compound  space group  system  method  remark  A<sub>iso</sub>(¹⁷⁷Hf) [MHz]  dipolar ¹⁷⁷Hf hyperfine coupling constant T (A∥ = a<sub>iso</sub> + 2T) [MHz]
HfZrO4  Pc  Cr on Hf's site, polar orthorhombic phase, Hf and Zr in alternate (001) planes, charge +1, spin 1/2, about C1 symmetry, nucleus: Hf with 7 O at 2.09 to 2.26 Å, 3.55 Å from the atom with the most spin  PBEsol on HSE06 geometries  hardly checked against measurements for such a metal; may be spin-contaminated; the isotropic part lacks core polarization  3.60  0.62
monoclinic HfO<sub>2</sub>  -  Zr<sub>Hf</sub>–Zr<sub>Hf</sub>, charge -1, spin 1/2, about C1 symmetry, nucleus: Hf with 7 O at 2.05 to 2.24 Å, 3.43 Å from the atom with the most spin  hybrid DFT (HSE06)  hardly checked against measurements for such a metal; the isotropic part lacks core polarization  16.0  -0.72